Simulation summary

With rMS-RPBEl, we obtain for Ag4AuSnBiSb in I212121 (remark: doubtful: it includes the strain energy of another functional's geometry) a formation energy referenced to the P-4m2 phases of Ag4AuSnSb2 and Ag4AuSnBi2 of 1.188 meV atom⁻¹.